1. cubic diindium trioxide, F_i-H_i associate, charge +1, spin 1/2, about C1 symmetry, nucleus: In with 6 O at 2.10 to 2.22 Å, 2.22 Å from the atom with the most spin: DD-PBE0 on HSE06 geometries (remark: the defect's images may have set the spin's place; the isotropic part lacks core polarization) indium-115 isotropic HFC constant -223 MHz, ¹¹⁵In anisotropic HF coupling A_aniso (A∥ = A_iso + 2A_aniso) 6.00 MHz
2. monoclinic InGaZnO4 (indium gallium zinc oxide) (P2/m), Si_Ga-O_i associate, Ga and Zn ordered in rows, charge 0, spin 1/2, about C1 symmetry, nucleus: In with 6 O at 2.14 to 2.26 Å, 3.59 Å from the atom with the most spin: r²SCAN on HSE06 geometries (remark: this charge is never the stable one; the isotropic part lacks core polarization) indium-115 isotropic HFC constant 2.37 MHz, ¹¹⁵In anisotropic HF coupling A_aniso (A∥ = A_iso + 2A_aniso) 0.38 MHz